When a bilayer of WSiGeN4 (N-Si-N-W-N-Ge-N from the bottom) on WSi2N4 in AbBcBbA CbBaBbC stacking (bottom-up stacking notation, uppercase anions, strained into a commensurate 1×1 cell) is calculated with DFT-LDA (remark: not checked against measurements), the stacking energy relative to AbBcBbA BaAcAaB is 45.39 meV per unit cell, the vertical separation between the closest atomic planes of neighboring layers is 3.190 Å, the ΔV (top vacuum − bottom vacuum) is -538.0 mV, the in-plane rigid-layer mode frequency is 5.4 1/cm and the interlayer breathing mode frequency in the rigid-layer approximation is 19.2 1/cm.
When a bilayer of WSiGeN4 (N-Si-N-W-N-Ge-N from the bottom) on MoSi2N4 midway between AbBcBbA BaAcAaB and AbBcBbA CbBaBbC stacking (bottom-up stacking notation, uppercase anions, strained into a commensurate 1×1 cell) is calculated with rev-vdW-DF2 (remark: not checked against measurements), the stacking energy relative to AbBcBbA BaAcAaB is 35.23 meV per unit cell, the vertical separation between the closest atomic planes of neighboring layers is 3.090 Å and the ΔV (top vacuum − bottom vacuum) is -547.5 mV.
We ran HSE06-D3(BJ) on r²SCAN+rVV10 geometries on a bilayer of MoSiGeN4 (N-Si-N-Mo-N-Ge-N from the bottom) in AbBcBbA AcCbCcA stacking (stacking notation starts at the bottom, capitals mark anions) (remark: not checked against measurements; sensitive to the layer spacing, which this method didn't relax) and found that its stacking energy relative to AbBcBbA BaAcAaB is 121.92 meV per unit cell.